Within PBEsol, the Sb_{Zn} defect (site 2 of 5) in ordered ZnS0.2Te0.8 in R3m, rhombohedral (1 in every 20 substituted) (remark: doubtful: the moment doesn't fit the electron count, so bands are partly filled on this k-mesh) is found to have a net magnetic moment of the simulation cell (spin only) of 0.783 Bohr magnetons and a largest on-site spin moment of 0.202 Bohr magnetons. Si substituting for N in nitratine (NaNO3) in R-3c (25% Si) was studied in LAK, where its net magnetic moment of the simulation cell (spin only) equals 0.999 Bohr magnetons and its largest on-site spin moment equals 0.296 Bohr magnetons. Within PBE, the neutral H_{i} defect in NbTaK2O6 in P4/mmm, tetragonal (cell size N_atoms = 30) (remark: doubtful: the moment doesn't fit the electron count, so bands are partly filled on this k-mesh) is found to have a net magnetic moment of the simulation cell (spin only) of 0.603 Bohr magnetons and a largest on-site spin moment of 0.227 Bohr magnetons. The Pb_{Na} defect in FeNaO2 in C2/m, monoclinic (1 in every 8 substituted) was studied in PW91+U, where its net magnetic moment of the simulation cell (spin only) equals 0.998 Bohr magnetons and its largest on-site spin moment equals 4.196 Bohr magnetons. The C_{N} defect (site 3 of 4) in SnZn2GeN4 in Pc, monoclinic (doped with 12.5% carbon) was studied in r2SCAN, where its net magnetic moment of the simulation cell (spin only) equals 1 Bohr magnetons and its largest on-site spin moment equals 0.191 Bohr magnetons. Within SCAN, the neutral V_{Si} defect (site 4 of 4) in Ge2Si in P3m1, trigonal (cell size N_atoms = 48) (remark: doubtful) is found to have a net magnetic moment of the simulation cell (spin only) of 0.215 Bohr magnetons and a largest on-site spin moment of 0.046 Bohr magnetons. The neutral V_{H} defect in cubic perovskite SrLiH3 (cell size N_atoms = 40) was studied in PBEsol, where its net magnetic moment of the simulation cell (spin only) equals 1 Bohr magnetons and its largest on-site spin moment equals 0.030 Bohr magnetons. Within HSE06, Sb substituting for Hf in HfTiS4 in P-3m1 (25% Sb) (remark: doubtful) is found to have a net magnetic moment of the simulation cell (spin only) of 0.499 Bohr magnetons and a largest on-site spin moment of 0.084 Bohr magnetons.